First-principles data

PBEsol gives Ni3PtGeSi3 [Pm] (under 2 GPa pressure) a lattice constant a of 5.249 Å, a lattice constant b of 3.424 Å, a lattice constant c of 5.704 Å, a density of 8.554 g/cm³, a mean distance to the nearest neighbour of 2.311 Å and a shortest distance from Ni to its first shell of neighbours of 2.286 Å.